Simulation summary

We ran r2SCAN on Nb 3d core electrons in NbPd2 in Immm (reference: niobium, in space group 229) and found that its Fermi-level-referenced binding energy (BE) is 203.44 eV, its core-level binding energy shift is 1.14 eV, its initial-state contribution to the core-level shift is 1.26 eV and its final-state relaxation component of ΔBE is -0.12 eV.
We ran r2SCAN+rVV10 on elpasolite Cs2NaSmCl6 (remark: has imaginary modes; without LO-TO splitting) and found that its highest phonon wavenumber at q = 0 (without LO–TO splitting) is 295 cm^-1.
When Ti2FePtSb2 in I-42d is calculated with r2SCAN + spin-orbit coupling (remark: The undoped crystal's own electrons and holes change the coefficient by 10 μV/K or more up to 10¹⁹ per cm³ at 900 K, and the second set's often at heavier doping and lower temperature too. Those values hang on the gap, and on giving electrons and holes the same relaxation time. HSE06 gives these bands a gap of 1.55 eV), the intrinsic thermopower at 600 K is -210 μV K⁻¹ and the intrinsic thermopower at 900 K is -20 μV K⁻¹.
We ran r2SCAN+rVV10 on CdAs2 in I4122 (at 300 K) and found that its median mean free path (MFP) of heat-conducting phonons is 65 nm, its median group speed of heat-conducting phonon modes is 1.9 km s⁻¹ and its median τph (heat carriers) is 29 ps.
We ran r2SCAN + spin-orbit coupling on holes in Ag2ZnScF7 in Imm2 (remark: The holes are so heavy that they may hop rather than move in bands, which the calculation assumes) and found that its peak thermoelectric power factor per relaxation time at 300 K is 4.2 ×10¹⁰ W/(m K² s), its peak thermoelectric power factor per relaxation time at 600 K is 3.1 ×10¹⁰ W/(m K² s) and its peak thermoelectric power factor per relaxation time at 900 K is 2.4 ×10¹⁰ W/(m K² s).
We ran r2SCAN+rVV10 and r2SCAN on Ga2GeTe in I-42d (remark: signs depend on the cell's orientation) and found that its e14 component of the piezoelectric stress tensor is 0.33 C/m² and its e36 component of the piezoelectric stress tensor is 0.36 C/m².
When CuInSiSe4 in I-4 is calculated with r2SCAN+rVV10 (remark: without LO-TO splitting), the highest phonon wavenumber at q = 0 (without LO–TO splitting) is 418 cm^-1.
When ZnMnGa4S8 in C2 is calculated with r2SCAN, the mean force-constant self-term for Zn is 102 N/m, the mean force-constant self-term for Mn is 119 N/m, the mean force-constant self-term for Ga is 185 N/m and the mean force-constant self-term for S is 152 N/m.